Si(100)-2×1 fully covered by F-Si-Si-F dimers, recoil ejection of F from the surface, kick 25° from the outward normal at a random open azimuth to the F atom, which has 1 F-Si bond to the surface and is outermost, 1.18 nm² cell at 0 K | r²SCAN molecular dynamics (remark: not checked against measurements) | outward E_kin of F after escape (estimate for 7.344 eV recoil): 0.01 eV | outward E_kin of F after escape (estimate for 7.748 eV recoil): 0.41 eV | outward E_kin of F after escape (estimate for 9.164 eV recoil): 1.74 eV